Calculated properties

crystal  space group  case  method  remark  result
LaAlO3  Imma  (121) surface, ending in 2 O over O, from the bulk band edges  r²SCAN  -  EA 2.5 eV
Li7TaO6  R3  interstitial O  HSE06  further charges may be stable  (+2/0) thermodynamic transition level above the valence band edge 0.95 eV; (+2/0) thermodynamic transition level below the conduction band edge 5.15 eV; (0/−2) thermodynamic transition level above the valence band edge 3.29 eV; (0/−2) thermodynamic transition level below the conduction band edge 2.80 eV
Ge2SiO6  C2/c  Sb on Ge's site  HSE06  -  (+1/0) thermodynamic transition level above the valence band edge 3.40 eV; (+1/0) thermodynamic transition level below the conduction band edge 2.50 eV; (0/−1) thermodynamic transition level above the valence band edge 3.50 eV; (0/−1) thermodynamic transition level below the conduction band edge 2.40 eV
Cu2SiSe2.25S0.75  Cc  random alloy  r²SCAN  -  average first-neighbour Cu–Se interatomic distance 2.41 Å; average first-neighbour Cu–S interatomic distance 2.28 Å; average first-neighbour Si–Se interatomic distance 2.32 Å; average first-neighbour Si–S interatomic distance 2.20 Å
TbHo3S6  P21/m  Mg dopant on a Tb site  DD-RSH-CAM  4f levels left out  (+1/−1) thermodynamic transition level above the valence band edge 0.68 eV; (+1/−1) thermodynamic transition level below the conduction band edge 1.52 eV
ordered Hf0.5Zr0.5O2  Pc  Ga dopant on a Hf site next to an Al dopant on a Hf site, an ordered alloy  PBE0  the host may rearrange around Al_Hf–Ga_Hf(0)  pairing energy for Al_Hf× + Ga_Hf× → (Al_Hf-Ga_Hf)× (isolated defects minus complex) 1.69 eV
cubic double perovskite Ba2ScTaO6  -  Ba monovacancy, in the growth that favours it most  r²SCAN with HSE06 band edges  further charges may be stable  formation energy ΔEf with the Fermi level at the center of the bandgap 0.43 eV
GeTe2  C2/c  (110) surface, Te termination above Te and 2 Ge  r²SCAN+rVV10  -  isotropic surface stress f (tensile positive) -0.2 N/m
body-centered cubic Ag3PO4  -  (100) surface, a half-occupied layer of Ag termination above 2 O  r²SCAN  -  isotropic surface stress f (tensile positive) 1.8 N/m
Y2Bi2O7  P21  (001) surface, ending in O over Bi, from the bulk band edges  HSE06  -  EA 4.0 eV
WOF4  I4  Ta dopant on a W site  r²SCAN+rVV10 with HSE06 band edges  further charges may be stable  number of unpaired electrons in the 0 charge state 1; number of unpaired electrons in the -1 charge state 0.00
BiInS3  Ama2  -  r²SCAN+rVV10  -  theoretical monolayer bandgap Eg 1.86 eV; theoretical minimum vertical band gap of the free-standing layer 2.28 eV; theoretical SOC-included band gap Eg of the monolayer 1.55 eV
Hf6C5O  C2/m  (001) surface, a half-occupied layer of C2O termination above 3 Hf  r²SCAN  -  O surface-atom displacement along the outward normal, referenced to the slab center -0.35 Å; C surface-atom displacement along the outward normal, referenced to the slab center -0.28 Å
sapphire (Al2O3)  -  Y dopant on an Al site next to a Si dopant on an Al site  HSE06  Si_Al–Y_Al(-3) may not be converged; some electrons of Si_Al–Y_Al(-3) may be the host's own  total magnetisation (charge state -3) 0 μ_B
B2AsP  P-4m2  As on B's site  r²SCAN with HSE06 band edges  -  (+2/+1) thermodynamic transition level above the valence band edge 0.85 eV; (+2/+1) thermodynamic transition level below the conduction band edge 0.96 eV; (+1/0) thermodynamic transition level above the valence band edge 1.38 eV; (+1/0) thermodynamic transition level below the conduction band edge 0.43 eV
Ca4ScZn5  P4/mmm  (110) surface, Ca4ScZn5 termination above Ca4ScZn5  r²SCAN  -  surface energy σ 0.8 J/m2
gamma-MnSe  -  (10-10) surface, MnSe termination above MnSe, from the bulk band edges  r²SCAN  -  EA 3.8 eV
K3Cd2SbO6  C2/m  Mn dopant on a Sb site  DD-RSH-CAM  -  (+2/+1) thermodynamic transition level above the valence band edge 0.54 eV; (+2/+1) thermodynamic transition level below the conduction band edge 4.36 eV; (+1/0) thermodynamic transition level above the valence band edge 1.59 eV; (+1/0) thermodynamic transition level below the conduction band edge 3.31 eV; (0/−1) thermodynamic transition level above the valence band edge 2.03 eV; (0/−1) thermodynamic transition level below the conduction band edge 2.87 eV
4H-SiC  -  interstitial C next to Si on the C site  HSE06  -  metastable (+1/0) thermodynamic transition level above the valence band edge 1.82 eV; metastable (+1/0) thermodynamic transition level below the conduction band edge 1.32 eV
Ba2GaSn3  Cm  (20-1) surface, Sn termination above Ba and Sn  r²SCAN  -  WF 3.5 eV
ThB4  P4/mbm  (211) surface, ending in B over B and ThB4  r²SCAN  -  B surface-atom displacement along the outward normal, referenced to the slab center -0.08 Å
ordered Cd0.5Zn0.5Se  P3m1  Al dopant on a Zn site  HSE06  -  (+1/0) thermodynamic transition level above the valence band edge 1.74 eV; (+1/0) thermodynamic transition level below the conduction band edge 0.02 eV
BiMg2O2(PO4)  Cmcm  Bi and Mg on each other's sites, charge: 0  r²SCAN  -  close anti-site pair energy 2.18 eV
Pb4Zr3TiO12  P1  Gd on Pb's site, site 1a at 0 0 0  r²SCAN with HSE06 band edges  further charges may be stable; 4f levels left out  (+1/0) thermodynamic transition level above the valence band edge 3.21 eV; (+1/0) thermodynamic transition level below the conduction band edge 0.76 eV
CuPt2F12  P-1  (001) surface, F termination above F, F and Pt  r²SCAN+rVV10  The work function lies outside the usual range, so it may be wrong  F surface-atom displacement along the outward normal, referenced to the slab center -0.01 Å
LaFe2AsN  Cmcm  (100) surface, LaFe2AsN termination above LaFe2AsN  r²SCAN  -  isotropic surface stress f (tensile positive) 0.3 N/m
SiGe  F-43m  Mn migration by the interstitial mechanism, ordered zinc-blende, charge 0, unpaired electrons: 3  r²SCAN  -  E_mig for 3D diffusion 0.59 eV
FeV2O4  I41/a  (101) surface, a half-occupied layer of V termination above Fe, from the bulk band edges  r²SCAN+U  -  EA 2.6 eV
Ba5SrO6  C2/m  (131) surface, Ba5SrO6 termination above Ba5SrO6, from the bulk band edges  r²SCAN  -  E_vac − E_VBM 3.4 eV
Na2LuMoO4(PO4)  Ibca  N dopant on an O site, site 16f at 0.04 0.13 0.77  DD-RSH-CAM  further charges may be stable  (+3/+2) thermodynamic transition level above the valence band edge 3.19 eV; (+3/+2) thermodynamic transition level below the conduction band edge 5.00 eV; (+2/+1) thermodynamic transition level above the valence band edge 3.40 eV; (+2/+1) thermodynamic transition level below the conduction band edge 4.79 eV; (+1/0) thermodynamic transition level above the valence band edge 3.80 eV; (+1/0) thermodynamic transition level below the conduction band edge 4.39 eV
Sr6Y2Ga4O15  C2  Y on the Ga site, site 4c at 0.01 0.51 0.23, in the growth that favours it most  r²SCAN with HSE06 band edges  -  formation energy ΔEf with the Fermi level at the center of the bandgap 0.82 eV
Ca9CdO10  C2/m  N dopant on an O site, site 4i at 0.25 0 0.75  HSE06  -  (0/−1) thermodynamic transition level above the valence band edge 2.25 eV; (0/−1) thermodynamic transition level below the conduction band edge 2.84 eV